With RPBE on rescaled rev-vdW-DF2 geometries, we obtain for Ta in place of one Si atom 2.7 Å below the Si-terminated IrSi(011) surface (axes b < a < c) (remark: the same calculation in rev-vdW-DF2 missed its lab check on pure metals; a whole plane shifted sideways, so it may depend on the slab's size; reference state: a whole plane shifted sideways, so it may depend on the slab's size) an energy of segregation from the corresponding site 4.5 Å deep to this site (negative if favorable) of -0.39 eV. Calculations on Mg_Zn at the (0001) I1 stacking fault in ZnO (No. 186) (charge 0) with r²SCAN (remark: not checked against measurements) yield a segregation energy at the site closest to the fault plane (negative = bound) of 0.005 eV, a segregation energy at the lowest-energy site near the fault (negative = bound) of 0.000 eV and a change in fault energy per 1% of sites, estimated for a dilute random solid solution of 0.4 mJ/m². Calculations on substitutional Cr on the Al site at the (111) intrinsic stacking fault in Al (No. 225) with r²SCAN (remark: not checked against measurements; the reference site may not be converged) yield a segregation energy at the site closest to the fault plane (negative = bound) of 0.019 eV and a segregation energy at the lowest-energy site near the fault (negative = bound) of -0.015 eV. Calculations on rhenium on a copper site at a coherent twin boundary (CTB) on (111) in Cu (No. 225) with RPBE on r2SCAN geometries (remark: not checked against measurements) yield a segregation energy at the site closest to the fault plane (negative = bound) of 0.063 eV and a segregation energy at the lowest-energy site near the fault (negative = bound) of -0.009 eV. Calculations on platinum on a ruthenium site at a coherent twin boundary (CTB) on (111) in Ru (No. 225) with RPBE on r2SCAN geometries (remark: not checked against measurements; the reference site may not be converged) yield a segregation energy at the site closest to the fault plane (negative = bound) of 0.281 eV and a segregation energy at the lowest-energy site near the fault (negative = bound) of -0.027 eV. With rev-vdW-DF2, we obtain for Co/Si-terminated CoSi(100) with one Si atom in the outermost plane replaced by H (H sits at the side of the vacancy, whose formation is included) (remark: this method missed its lab check on pure metals; run without spin, though it may be magnetic) an energy of segregation from the corresponding site 4.4 Å deep to this site (negative if favorable) of -0.38 eV. With RPBE on r2SCAN geometries, we obtain for Mo-site Ni at the energy barrier top for 1/2[1-11] shear on (110) in Mo (No. 229) (remark: not checked against measurements) a segregation energy at the site closest to the fault plane (negative = bound) of -0.736 eV. With r²SCAN, we obtain for Mg on Os's site at the I2 stacking fault on (0001) in Os (P63/mmc) (remark: not checked against measurements; the reference site may not be converged) a segregation energy at the site closest to the fault plane (negative = bound) of -0.676 eV. Calculations on vanadium on an iridium site at a coherent twin boundary (CTB) on (111) in Ir (No. 225) with r²SCAN (remark: not checked against measurements; the reference site may not be converged) yield a segregation energy at the site closest to the fault plane (negative = bound) of -0.122 eV and a segregation energy at the lowest-energy site near the fault (negative = bound) of -0.140 eV. Calculations on V_Pt at the (111) CTB (coherent twin boundary) in Pt (No. 225) with RPBE on r2SCAN geometries (remark: not checked against measurements) yield a segregation energy at the site closest to the fault plane (negative = bound) of 0.059 eV and a segregation energy at the lowest-energy site near the fault (negative = bound) of -0.028 eV. With HSE06 on r2SCAN geometries, we obtain for substitutional Be on the Zn site at the (111) intrinsic stacking fault in ZnSe (No. 216) (charge 0) (remark: not checked against measurements) a segregation energy at the site closest to the fault plane (negative = bound) of 0.016 eV and a segregation energy at the lowest-energy site near the fault (negative = bound) of -0.002 eV. With HSE06 on r2SCAN geometries (VASP), we obtain for Sn on Sb's site at the antiphase boundary on (110) in GaSb (F-43m) (charge -1) (remark: not checked against measurements) a segregation energy at the site closest to the fault plane (negative = bound) of -0.228 eV. Calculations on iron on a cadmium site at a coherent twin boundary (CTB) on (111) in CdTe (No. 216) (a rotation twin, charge +1) with PBEsol on r2SCAN geometries (remark: not checked against measurements) yield a dopant segregation energy at the site closest to the fault plane, taken from the side of the polar fault with the lower dopant energy, negative values meaning segregation is favored of 0.000 eV. With PBEsol on r2SCAN geometries, we obtain for Rh-site Te at the energy barrier top for 1/6[11-2] shear on (111) in Rh (No. 225) (remark: not checked against measurements) a segregation energy at the site closest to the fault plane (negative = bound) of -0.280 eV. With PBEsol on r2SCAN geometries, we obtain for Nb solute atom at an Zr lattice site near the I2 SF on (0001) of Zr (No. 194) (remark: not checked against measurements) a segregation energy at the site closest to the fault plane (negative = bound) of -0.095 eV. Calculations on substitutional Si on the Ga site at the (111) intrinsic stacking fault in GaN (No. 216) (charge +1) with r²SCAN (remark: not checked against measurements) yield a dopant segregation energy at the site closest to the fault plane, taken from the side of the polar fault with the lower dopant energy, negative values meaning segregation is favored of 0.093 eV and a dopant segregation energy at the most favorable site near the fault, taken from the side of the polar fault with the lower dopant energy, negative values meaning segregation is favored of 0.006 eV. With r²SCAN, we obtain for Rh on W's site at the coherent twin boundary on (112) in W (Im-3m) (remark: not checked against measurements) a segregation energy at the site closest to the fault plane (negative = bound) of -0.607 eV and a segregation energy at the lowest-energy site near the fault (negative = bound) of -0.770 eV. With r²SCAN, we obtain for Ti-site Cr at a (001) planar stacking fault (SF) in TiSi2 (No. 70) (with a shift of 1/4[110], axes b < a < c) (remark: not checked against measurements) a segregation energy at the site closest to the fault plane (negative = bound) of -0.037 eV and a segregation energy at the lowest-energy site near the fault (negative = bound) of -0.057 eV. With r²SCAN, we obtain for Al on Si's site at the stacking fault on (110) in WSi2 (I4/mmm) (with a shift of 1/4[1-11]) (remark: not checked against measurements) a segregation energy at the site closest to the fault plane (negative = bound) of -0.183 eV. With RPBE on r2SCAN geometries, we obtain for Hf substituting for Al at the (110) antiphase boundary in IrAl (No. 221) (with a shift of 1/2[1-11], after sliding sideways from the ideal structure) (remark: not checked against measurements) a segregation energy at the site closest to the fault plane (negative = bound) of -0.543 eV. With r²SCAN, we obtain for P substituting for As at the (110) antiphase boundary in InAs (No. 216) (after sliding sideways from the ideal structure, charge 0) (remark: not checked against measurements) a segregation energy at the site closest to the fault plane (negative = bound) of 0.012 eV and a segregation energy at the lowest-energy site near the fault (negative = bound) of -0.015 eV. Calculations on the RhAl(110) slab with one O atom substituted at the Rh site 0.2 Å below its Al/Rh-terminated surface (O relaxes off the site) with RPBE on rescaled rev-vdW-DF2 geometries (remark: the same calculation in rev-vdW-DF2 missed its lab check on pure metals; metastable, as the impurity lies lower away from the site; reference state: run without spin, though it may be magnetic) yield an energy of segregation from the corresponding site 4.3 Å deep to this site (negative if favorable) of -1.13 eV. With PBEsol on r2SCAN geometries, we obtain for B substituting for C at the (110) antiphase boundary in SiC (No. 216) (after sliding sideways from the ideal structure, charge -1) (remark: not checked against measurements; the reference site may not be converged) a segregation energy at the site closest to the fault plane (negative = bound) of -1.049 eV. With HSE06 on r2SCAN geometries, we obtain for Be solute atom at an In lattice site near the I2 SF on (0001) of InN (No. 186) (charge -1) (remark: not checked against measurements) a dopant segregation energy at the site closest to the fault plane, taken from the side of the polar fault with the lower dopant energy, negative values meaning segregation is favored of 0.128 eV and a dopant segregation energy at the most favorable site near the fault, taken from the side of the polar fault with the lower dopant energy, negative values meaning segregation is favored of 0.010 eV. Calculations on Pd substituting for Sc at the (111) antiphase boundary in Al3Sc (No. 221) (with a shift of 1/2[1-10]) with RPBE on rescaled r2SCAN geometries (VASP) (remark: not checked against measurements; the reference site may not be converged; a lower structure may be missing) yield a segregation energy at the site closest to the fault plane (negative = bound) of -0.559 eV. Calculations on Si-site O at a (0001) planar stacking fault (SF) in TaSi2 (No. 180) (with a shift of 1/6[2-1-10]) with PBEsol on r2SCAN geometries (remark: not checked against measurements; a lower structure may be missing) yield a segregation energy at the site closest to the fault plane (negative = bound) of -0.037 eV and a segregation energy at the lowest-energy site near the fault (negative = bound) of -0.233 eV. Calculations on P on N's site at the intrinsic stacking fault on (111) in BN (F-43m) (charge 0) with PBEsol on r2SCAN geometries (remark: not checked against measurements) yield a segregation energy at the site closest to the fault plane (negative = bound) of -0.170 eV. Calculations on indium on a carbon site at a coherent twin boundary (CTB) on (111) in C (No. 227) (charge -1) with PBEsol on r2SCAN geometries (remark: not checked against measurements) yield a segregation energy at the site closest to the fault plane (negative = bound) of -0.501 eV. Calculations on Ti on Al's site at the antiphase boundary on (112) in RuAl (Pm-3m) (with a shift of 1/2[11-1], after sliding sideways from the ideal structure) with r²SCAN (remark: not checked against measurements) yield a segregation energy at the site closest to the fault plane (negative = bound) of 0.032 eV. With PBEsol on r2SCAN geometries, we obtain for V substituting for Al at the (110) antiphase boundary in NiAl (No. 221) (with a shift of 1/2[1-11], after sliding sideways from the ideal structure) (remark: not checked against measurements) a segregation energy at the site closest to the fault plane (negative = bound) of -0.147 eV. Calculations on interstitial Cu at the intrinsic stacking fault on (111) in Ge (Fd-3m) (charge +1) with PBEsol on rescaled r2SCAN geometries (VASP) (remark: not checked against measurements) yield a minimum segregation energy over the fault sites (E_seg < 0 when bound) of -0.142 eV. With HSE06 on r2SCAN geometries (VASP), we obtain for Zr substituting for Ga at the (110) antiphase boundary in GaP (No. 216) (after sliding sideways from the ideal structure, charge +1) (remark: not checked against measurements; the reference site may not be converged) a segregation energy at the site closest to the fault plane (negative = bound) of 0.583 eV and a segregation energy at the lowest-energy site near the fault (negative = bound) of -0.127 eV.